Computed values

Compound; Symmetry; Case; Theory; Remark; Result
the transition state of the gas-phase reaction Hf(CH3O)3Cp + HOSiH2OSiH2OH → Hf(OSiH2OSiH2OH)(CH3O)3 + CpH; -; "singlet path, step 2 of 2; path: direct proton transfer from the second OH; second reactant: a molecular model of a pair of neighbouring silanols; surface modeled: silica"; ωB97X-D3(BJ); -; "r_Hf–O (bond formed during the reaction) 2.24 Å; Hf-O Mayer bond order (bond formed by the reaction) 0.48; r_H–C (bond formed during the reaction) 1.10 Å; H-C Mayer bond order (bond formed by the reaction) 0.90; r_H–O (bond formed during the reaction) 1.22 Å; H-O Mayer bond order (bond formed by the reaction) 0.43"
gas-phase dissociation Rh(EtCp)(C2H4)2⁻ → Rh(C2H4)2 + EtCp⁻; -; -; ωB97M-V//ωB97X-D3(BJ); "not checked against measurements; the ion is at best metastable"; dissociation energy D_0 1.56 eV
the reaction BH2* → BH* + H* on Ru(10-11); -; -; r²SCAN+rVV10//rev-vdW-DF2; the same calculation in rev-vdW-DF2 missed its lab check; barrier height from the adsorbed reactant to the transition state 0.08 eV
C2H4* dissociation to CH2CH* + H* on Ni-terminated δ-Ni2Si(100) (cell axes ordered b < a < c); -; -; RPBE//rev-vdW-DF2; -; "barrier height from the adsorbed reactant to the transition state 1.14 eV; apparent activation barrier, referenced to the gas-phase reactant 0.35 eV"
OH/NH-covered β-Si3N4(0001), with 6.0 OH nm⁻² and 6.0 NH nm⁻²; -; reaction O-H* + Hf(MeCp)2Me2 → O-Hf(MeCp)2Me* + CH4 (Hf(MeCp)2Me2 = dimethylbis(methylcyclopentadienyl)hafnium), 1.50 nm² surface unit cell, gas-phase pressure of 10 Pa; transition-state theory on r²SCAN+rVV10; "this method missed its lab check on sticking probabilities; the slab has a lower form"; "log10 of the net rate per site in s⁻¹ at 150 °C, ignoring competing reactions 1.5; log10 of the net rate per site in s⁻¹ at 250 °C, ignoring competing reactions 0.9; log10 of the net rate per site in s⁻¹ at 350 °C, ignoring competing reactions 0.5; log10 of the net rate per site in s⁻¹ at 450 °C, ignoring competing reactions 0.2"
amorphous Al2O3 with 7.2×10¹⁴ OH/cm²; -; reaction OH* + benzotriazole → C6H4N3* + H2O, 1.11 nm² surface unit cell, gas-phase pressure of 10 Pa; transition-state theory on r²SCAN+rVV10; "not checked against measurements; one patch of a glass that a learned potential made; other bonds change too; the slab has a lower form"; "activation energy from the local Arrhenius slope for gaseous product desorption at 250 °C 0.75 eV; log10 of the attempt frequency for desorption of the volatile product in s⁻¹ at 250 °C 17.3; common logarithm of k_des in s⁻¹ for the volatile product at 250 °C 10.0"
Al at the Σ11 (113)[1-10] symmetric tilt grain boundary of fcc Rh; -; one segregated atom for every 0.84 nm² of boundary; RPBE; the same calculation in r2SCAN missed its lab check; E_seg,min (from a bulk Rh substitutional site, negative if bound) -0.10 eV
low-density a-InGaZnO4 model with ρ = 5.53 g·cm⁻³; -; "O atom (bonded to 1 In, 1 Ga and 1 Zn; 3.44 Å from the defect) at an O vacancy holding one H (charge +1; as H on metal; the missing O was bonded to 1 Ga and 2 Zn; nearest metals Ga at 1.7 Å, Zn at 1.8 Å, Zn at 2.4 Å, Zn at 3.3 Å and Zn at 3.4 Å)"; HSE06 on r²SCAN geometries; "such values missed their lab check; a learned potential made the glass"; ¹⁷O quadrupolar coupling constant C_Q 5.87 MHz
Si(001)-(2×1):H surface with SB steps of the nonrebonded type, bare only at the reaction site; -; reaction SiH2Cl2(g) → SiHCl2* + H* (dissociative adsorption) at two neighbouring atoms of a step's edge (bare Si and bare Si), A = 4.73 nm² per surface cell; r²SCAN+rVV10; not checked against measurements; "binding energy before reaction (negative if bound) -0.35 eV; reaction energy relative to the separated reactants -2.39 eV"
Al1 Ti1; P4/mmm; interstitial P diffusion, along the fastest direction [001], p(P2) = 1 bar, assuming a dilute solution and no compound formation; r²SCAN+rVV10 + harmonic transition-state theory on rescaled r²SCAN geometries and vibrations; "not checked against measurements; run without spin, though r2SCAN would give the crystal moments"; "log₁₀ of the permeability Φ (atoms m⁻¹ s⁻¹) at 100 °C -3.1; log₁₀ of the permeability Φ (atoms m⁻¹ s⁻¹) at 400 °C 6.4; log₁₀ of the permeability Φ (atoms m⁻¹ s⁻¹) at 800 °C 10.8"
wz-Ga0.75Sc0.25N with a cation-site B concentration of 2.08%; -; zero pressure, one Ga35Sc12BN48 SQS; r²SCAN+rVV10; not checked against measurements; "ε⊥^S (static, E ⊥ c) 10.52; static dielectric constant parallel to c at constant strain, ε∥^S 12.75"
the gas-phase dissociative electron attachment e⁻ + RuF2Cl2 → RuF2Cl + Cl⁻; -; -; B2GP-PLYP-D3(BJ)//ωB97X-D3(BJ); "not checked against measurements; a ground state's spin is unsure"; thermodynamic energy threshold E_thr at 0 K -1.32 eV
amorphous SiO2 with 4.1×10¹⁴ OH/cm²; -; "reaction O-[C3H9Si]* + Hf(MeCp)2Me2 → O-Hf(MeCp)2Me* + [C3H9Si]Me (Hf(MeCp)2Me2 = dimethylbis(methylcyclopentadienyl)hafnium) at a full inhibitor layer of (dimethylamino)trimethylsilane (bound by SiMe3(NMe2) + H* → SiC3H9* + C2H7N; 2.8 per nm²), less one molecule per cell,, A = 1.45 nm² per cell"; r²SCAN+rVV10; "not checked against measurements; a higher saddle may lie on the way; from a constrained structure, not a true saddle; one patch of a glass that a learned potential made; the slab has a lower form"; "ETS − E(separated reactants) 2.51 eV; surface reaction barrier starting from the adsorbed state 3.35 eV"
gaseous Ta(O)Me2⁺; -; singlet, cation of: dimethyloxotantalum; ωB97X-D3(BJ); -; "distance between the tantalum and oxygen atoms 1.675 Å; distance from the tantalum centre to a ligand carbon atom 2.090 Å; C–Ta–C angle 101 degrees; θ(C–Ta–O) 101 degrees"
wurtzite Al0.67Sc0.33N alloyed with Be at 2.08% of the metal sites and O at 2.08% of the non-metal sites; -; fully relaxed, one Al31Sc16BeN47O SQS, uniform switching through the layered hexagonal (P6_3/mmc) structure; GGA-PBEsol; "the same calculation in r2SCAN+rVV10 missed its lab check; real films switch at far lower fields"; "intrinsic Ec from the steepest slope of the path (forward) 8.7 MV/cm; intrinsic coercive field for backward switching, from the steepest slope of the energy path 9.5 MV/cm"
reactant complex of the gas-phase oxidative addition Rh(EtCp) + SiH2Cl2 → Rh(SiH2Cl)(EtCp)Cl; -; triplet state; r²SCAN-D4//ωB97X-D3(BJ); not checked against measurements; ΔH(298 K) relative to separated reactants -179.5 kJ mol⁻¹
Ge; Fd-3m; In_Ge at the (111) intrinsic stacking fault, q = 0, with its own carrier (heavy-doping limit), referenced to the same site in the bulk; r²SCAN (VASP); not checked against measurements; "site energy ΔE in a hexagonal (ABA) stacking environment, 0.4 Å from the central plane of the planar defect -0.101 eV; site energy ΔE in a hexagonal (ABA) stacking environment, 2.9 Å from the central plane of the planar defect -0.072 eV; site energy at 3.7 Å from the fault center (cubic stacking) -0.048 eV; site energy at 10.3 Å from the fault center (cubic stacking) -0.005 eV"
surface step SiBr(ads) → Br(ads) + Si(ads) on NbSi2(10-12) with Si termination; -; -; optB88-vdW//rev-vdW-DF2; "the same calculation in rev-vdW-DF2 missed its lab check; no saddle, as the path falls straight to the products"; proposed-path barrier height above the adsorbed initial state 0.55 eV
Cu2O(100) surface bearing 5.6 bridging OH groups per nm², representing the native oxide of copper; -; inhibitor layer of bis(dimethylamino)dimethylsilane (bound by SiMe2(NMe2)2 + H* → SiC4H12N* + C2H7N), A = 1.43 nm² per cell; rev-vdW-DF2//r²SCAN+rVV10; r2SCAN+rVV10 missed its lab check on layers' densities and losses; "coverage-dependent reaction energy per added molecule (0 to 0.7 molecules per nm²) -1.04 eV; coverage-dependent reaction energy per added molecule (0.7 to 1.4 molecules per nm²) -1.17 eV; coverage-dependent reaction energy per added molecule (1.4 to 2.1 molecules per nm²) -0.45 eV"
cubic BAs; F-43m; Ge on B's site, charge +1, no free-carrier scattering, 1e20 defects/cm³; HSE06 (partly with r²SCAN force constants) + T-matrix and Boltzmann transport; "the same calculation in r2SCAN missed its lab check on dopants that give free carriers; from a small supercell, whose images affect the defect strongly"; "mean phonon-defect scattering rate at 1.5 THz (mass perturbation only) 0.17 ns⁻¹; mean phonon-defect scattering rate at 2 THz (mass perturbation only) 0.61 ns⁻¹; mean phonon-defect scattering rate at 3 THz (mass perturbation only) 5.3 ns⁻¹; mean phonon-defect scattering rate at 4 THz (mass perturbation only) 40 ns⁻¹; mean phonon-defect scattering rate at 6 THz (mass perturbation only) 25 ns⁻¹; mean phonon-defect scattering rate at 8 THz (mass perturbation only) 15 ns⁻¹"
gaseous V(O)H; -; name: hydridooxovanadium; PBE0-D3(BJ)//ωB97X-D3(BJ); the singlet is spin-contaminated, so the true gap is probably about twice this; singlet–triplet splitting ΔEST (singlet minus triplet, no ZPE) 0.35 eV
Ta2Be; I4/mcm; r2SCAN structure; r²SCAN + Boltzmann transport with a constant relaxation time; this method missed its lab check on Hall coefficients for a constant mean free path; "ordinary Hall effect (OHE) coefficient in a weak a-axis magnetic field at 295 K (negative for electrons) 1.22 ×10⁻¹⁰ m³/C; ordinary weak-field Hall coefficient at 295 K with the field along the c axis (negative for electron-like carriers) 5.19 ×10⁻¹⁰ m³/C; ordinary RH at 295 K (low-field limit, directional average, negative if electron-like) 2.54 ×10⁻¹⁰ m³/C"
CH2CHCH2 on the (110) surface of molybdenum precovered with 10.7 oxygen atoms per nm²; -; in-plane cell area 1.12 nm²; rev-vdW-DF2; "the layer rearranges into a higher form than its reference, and a lower one may exist; the layer has a lower arrangement that the search missed"; "net Bader charge of the adsorbate -0.55 e; adsorption-induced work function change -0.37 eV; highest harmonic vibrational frequency of the adsorbate 3064 cm^-1"
monoclinic HfO2; -; Be incorporated on the Hf sublattice, spin magnetic moments of 1 and 0 μB in charge states -1 and -2, respectively; r²SCAN; "it has rearranged away from the named sites; one charge is never the lowest (negative U); such barriers missed their lab check, and real ones can be far lower"; classical e⁻ capture barrier (CCD curve crossing, q_initial = -1) 1.36 eV
gas-phase reaction Ru(EtCp)(dmpd) + Si(NH2)4 → Ru(NHSi(NH2)3)(dmpd) + EtCpH; -; "second reactant: a molecular model of an amino group; surface modeled: silicon nitride; EtCpH: 1-ethylcyclopentadiene, dmpd: 2,4-dimethylpentadienyl"; ωB97X-D3(BJ); -; "H-C bond length in the second product (bond formed by the reaction) 1.11 Å; Mayer bond index for the H-C bond formed in the second product 0.92"
gaseous acetone; -; "C atom (bonded to 3 H and C; one of 2 alike), isolated molecule"; HSE06 ΔSCF on r²SCAN+rVV10 geometries; -; "binding energy Eb of the carbon 1s level with respect to the vacuum level on a scale anchored to one measured peak 291.17 eV; C 1s chemical shift referenced to the carbon atom bonded to 4 H in the free CH4 molecule 0.32 eV"
SiO2/4H-SiC stack with (0001) and (000-1) interfaces; -; "Si atom (bonded to 4 O at 1.53 to 1.69 Å; 1.5 Å from the defect's centre; 3.7 Å into the amorphous SiO2 from the interface at the Si face (0001) of 4H-SiC) at an O dangling bond (backed by one Si) (charge -1; 3.4 Å into the amorphous SiO2 from the interface at the Si face (0001) of 4H-SiC) in a stack"; HSE06 ΔSCF; "atoms' shifts narrowly missed their lab check; one small model of the interface; the frozen core made Si's shifts 12% too large in test molecules"; EB(Si 2p, with defect) − EB(Si 2p, same atom without defect) -2.43 eV
gas-phase dissociation CH3CO → CMe + O; -; parent molecule: acetyl radical; ωB97M-V//ωB97X-D3(BJ); not checked against measurements; BDE at 0 K 7.79 eV
amorphous In-Ga-Zn oxide (In:Ga:Zn = 1:1:2); -; "Ga atom (neighbours O at 1.81, 1.82 and 1.85 Å; nearest metal Zn at 3.08 Å; 2.2 Å from the defect) at an O vacancy (charge +1; the missing O was bonded to 2 Ga and 1 Zn; nearest metals Ga at 1.7 Å, Ga at 2.2 Å, Ga at 3.1 Å, Zn at 3.3 Å and Zn at 3.4 Å)"; LAK on r²SCAN geometries; "a learned potential made the glass; this form is never the stable one in HSE06"; "s-like net spin within the atom's PAW radius 0.032 electrons; p-orbital spin population in the atom's PAW sphere 0.050 electrons; local d spin magnetization in the PAW sphere 0.010 electrons"
γ2-CoZn13; -; -; rev-vdW-DF2; -; "maximum phonon frequency without non-analytical term correction (NAC) 251 cm^-1; zero-point energy 0.024 eV per atom; vibrational contribution to the molar entropy at 298 K, per mole of formula units 559.3 J/(mol K)"
gaseous GeEtCl2; -; name: dichloro(ethyl)germanium; binary-encounter-Bethe (BEB) theory on Hartree-Fock orbitals with an ωB97M-V threshold; not checked against measurements; "Maxwellian-averaged ionization rate coefficient at an electron temperature of 2 eV 3.4e-16 m³/s; Maxwellian-averaged ionization rate coefficient at an electron temperature of 3 eV 2.8e-15 m³/s; Maxwellian-averaged ionization rate coefficient at an electron temperature of 5 eV 1.9e-14 m³/s; Maxwellian-averaged ionization rate coefficient at an electron temperature of 10 eV 1e-13 m³/s"
amorphous 5:1:3 indium-gallium-zinc oxide; -; "Zn atom (bonded to 4 O; 3.96 Å from the defect) at interstitial H (charge -1; as H on metal; nearest metals Zn at 1.7 Å, In at 1.8 Å, Zn at 2.6 Å, Zn at 3.1 Å and Ga at 3.2 Å)"; r²SCAN; "not checked against measurements; a learned potential made the glass; usually not the lowest form at this charge; without the cell's charged background, about 0.2 eV higher per unit of positive charge; with the core hole its sign may differ"; "initial-state Zn 1s core-level binding energy shift relative to the Zn average in the defect-free film 0.30 eV; initial-state Zn 1s core-level binding energy shift relative to the same atom in the defect-free structure 0.02 eV"